Simulation summary

Crystal & Symmetry & Method & Shear elastic modulus [GPa] & Young's modulus [GPa] \\
\hline
InCrO$_{3}$ & R$\bar{3}$, #148 & r2SCAN & 85 & 224 \\
Li$_{2}$PtSb & F$\bar{4}$3m, #216 & r2SCAN+rVV10 & 36 & 95 \\
Sc$_{6}$Hf$_{2}$N$_{7}$ & P4$_{3}$32, #212 & r2SCAN & 153 & 365 \\
Nb13VAlB30 & P-6m2 & r2SCAN & 203 & 492 \\
Zr$_{4}$BN & P$\bar{4}$m2, #115 & r2SCAN & 55 & 143 \\
WMo$_{2}$Ni$_{3}$Pd$_{3}$ & Pmmm, #47 & r2SCAN & 101 & 266 \\
In$_{2}$Sn$_{4}$Te & P$\bar{3}$m1, #164 & r2SCAN & 11 & 30 \\
Zr$_{3}$CN$_{2}$ & P6$_{3}$/mmc, #194 & r2SCAN & 177 & 430 \\
Hf$_{3}$(BO$_{3}$)$_{4}$ & I$\bar{4}$3d, #220 & r2SCAN & 24 & 66 \\
Sc3Sb2Te & Immm & r2SCAN+rVV10 & 44 & 109 \\
pyrite-type CoPS & - & r2SCAN+rVV10 & 142 & 331 \\
Sc$_{5}$As$_{3}$Se$_{2}$ & P$\bar{3}$m1, #164 & r2SCAN & 59 & 144 \\